Compound	Space group	Case	Functional	Remark	Result	experiment
magnetite (Fe3O4)	-	pressure: 10 GPa	r2SCAN meta-GGA	doubtful: the run may have ended in a false, metastable or unconverged electronic or spin state	maximum spin magnetic moment on a single atom 3.944 μB	Fe3O4 (Fd-3m) at ambient pressure: ordered moment = 3.82 μB (for Fe, A site, polarized neutron diffraction)
Ni5SiAs	P4/mmm	under uniaxial strain of +0.5% in the [001] direction	PET-OMat-S (machine-learned potential)	without LO-TO splitting	highest Γ-point phonon frequency 315 cm-1	-
TaTiW8	P-1	-	DFT (PBEsol)	-	V/N 15.8 Å³/atom	-
LiH2I	P2_1/m	-	rVV10	-	formation energy per atom -0.74 eV atom⁻¹	-
CaZrO3	R-3	-	DFT-LDA	doubtful: it includes the strain energy of another functional's geometry	formation energy per atom -3.71 eV atom⁻¹	CaZrO3 (Pnma): formation enthalpy = -1766.9 kJ/mol (298 K)
GeO	Pmn2_1	-	DFT-LDA	-	min. optical phonon freq. at Γ (imag. as negative) 108.0 cm-1	-
ZrSi2C3	Imm2	-	r2SCAN meta-GGA	-	V/N 12.1 Å³/atom	-
NiCu8	I4/mmm	-	r2SCAN meta-GGA	-	min. optical phonon freq. at Γ (imag. as negative) 152.6 cm-1	-
Ti2C	Cmcm	keeping the Ti2O lattice	HSE06 hybrid DFT	-	density of electronic states g(E) within roughly 0.2 eV on either side of the Fermi level 0.385 states/eV per atom	-
CoPt2Al4	R-3m	ε_biax = +1.2% in the (0001) plane	DFT (PBEsol)	-	V/N 14.7 Å³/atom	-
K2ScRuO6	Fm-3m	-	DFT (PBEsol)	-	bulk modulus B 143 GPa	-
Mg2Hf3Cu	P4/mmm	-	MS-PBEl	doubtful: it includes the strain energy of another functional's geometry	formation energy per atom 0.11 eV atom⁻¹	-
Sr5Te4Se	C2/m	-	r2SCAN meta-GGA	-	m_h* (harmonic average over directions) 0.405 mₑ; Voigt–Reuss–Hill shear modulus 23.59 GPa; polycrystalline Young's modulus (Hill) 58.18 GPa; largest normal-mode wavenumber at the simulation cell's Brillouin-zone center 144.0 cm-1; Poisson's ratio (Voigt–Reuss–Hill average) 0.233; polycrystalline longitudinal sound velocity 3.798 km/s	-
PtPdSe4	P21/c	-	r2SCAN+rVV10	-	min. optical phonon freq. at Γ (imag. as negative) 12.06 cm-1	-
Mg2ZrN2	P-3m1	-	DFT (PBEsol)	-	min. optical phonon freq. at Γ (imag. as negative) 171.6 cm-1	-
In2GaNSb2	P3m1	ε_biax = -1.5% in the (11-20) plane	r2SCAN meta-GGA	-	V/N 25.6 Å³/atom	-
TaRh2Al	P4/mmm	-	PET-MAD-S 1.6 (machine-learned potential)	-	Voigt–Reuss–Hill shear modulus 90.51 GPa; polycrystalline Young's modulus (Hill) 236.5 GPa; C11 342.9 GPa; C12 104.8 GPa; C13 153.7 GPa; C33 327.2 GPa	-
Ga2Se5	I4/m	-	DFT (PBEsol)	-	C13 13.15 GPa; C33 94.02 GPa; C44 19.16 GPa; Poisson's ratio (Voigt–Reuss–Hill average) 0.154; polycrystalline longitudinal sound velocity 3.299 km/s; polycrystalline transverse sound velocity 2.110 km/s	-
NaCaCdInBr6	R3	-	DFT (PBEsol)	-	m_h* (harmonic average over directions) 3.504 mₑ; Voigt–Reuss–Hill shear modulus 7.31 GPa; polycrystalline Young's modulus (Hill) 19.99 GPa; C11 36.32 GPa; C12 22.99 GPa; C13 20.12 GPa	-
Ba2GeO4	I4/mmm	under uniaxial strain of +1% in the [001] direction	r2SCAN meta-GGA	-	min. optical phonon freq. at Γ (imag. as negative) 103.2 cm-1	-
TaW2	Fd-3m	-	DFT (PBEsol)	-	room-temperature resistivity 65.3 μΩ·cm	-
Ca4SeTe3	R3m	-	r2SCAN meta-GGA	-	calculated band-gap energy 3.21 eV	-
L12 TaCo3	Pm-3m	under biaxial strain of +2.4% in the (111) plane, other dimensions fixed	HSE06 hybrid DFT	without LO-TO splitting	highest Γ-point phonon frequency 290 cm-1	-
TaRhFe	P6_3/mmc	-	DFT (PBEsol)	-	bulk modulus B 273 GPa	-